A neutral bismuth antisite on the gold site in cubic AuSnBi [#216] (24-atom supercell, referenced to the pure elements) was studied in DFT (PBEsol) (remark: doubtful), where its defect formation enthalpy ΔHf equals 1.14 eV.
Within HSE06 hybrid DFT, monoclinic Sc2Ti2Ni8Al3Ga [#8] (remark: doubtful: it includes the strain energy of another functional's geometry) is found to have a ScTiNi4Al2–ScTiNi4Ga2 mixing energy (P-6m2 endmembers as reference) of -0.772 meV per atom.
Within SG4, a (110)-oriented tetragonal Sc4ZrAg surface [#123] (9.0 Å thick film) is found to have a workfunction of 3.04 eV.
a (110)-oriented tetragonal LaCoPdP2 surface [#129] (4.1 Å thick film) was studied in TM, where its workfunction equals 3.37 eV.
Within DFT (PBEsol), Na substituting for Ca in CaMgAsO4F [C2/c] (1 in 4) is found to have a total spin magnetic moment of the cell of 0.996 μ_B and a maximum site-projected spin moment of 0.166 μ_B.
A (001)-cut slab of thulium (thickness ~8 Å, Zr replacing the outermost Tm atoms) was studied in DFT (PBEsol) (remark: doubtful), where its total magnetic moment per atom equals 0.37 μ_B/atom.
Within MACE-MPA-0 (machine-learned potential), neutral interstitial carbon in trigonal Ti6AuAs2 [#157] (27-atom supercell, referenced to the pure elements) is found to have a defect formation enthalpy ΔHf of -0.03 eV.
Sulfur-site phosphorus (site 1 of 4) in trigonal Hf3Zr2S8Te2 [#164] (sublattice concentration 1/32) was studied in rVV10, where its DOS near EF (about ±0.4 eV) equals 0.208 states/eV per atom.
a (010)-oriented orthorhombic Co6GaAl5 surface [#65] (12.0 Å thick film) was studied in DFT-LDA (remark: doubtful: it includes the strain energy of another functional's geometry), where its surface energy per unit area equals 2.50 J/m2.
Within HSE06 hybrid DFT, Cl substituting for Te (site 2 of 2) in La8Ge3AsTe4 [R-3m] (1 in 8) (remark: doubtful: it includes the strain energy of another functional's geometry) is found to have an energy of substitution of -0.05 eV.
Within DFT-LDA, yttrium-site tin in rhombohedral YInSe2 [#166] (sublattice concentration 1/7) (remark: doubtful: it includes the strain energy of another functional's geometry) is found to have an energy of substitution of 3.79 eV.
Within HSE12s, a (11-20)-oriented rhombohedral Ni3Fe surface [#166] (4.9 Å thick film) is found to have a DOS near EF (about ±0.2 eV) of 0.255 states/eV per atom, a spin polarization near the Fermi level of 1.87 % and a maximum site-projected spin moment of 3.400 μ_B.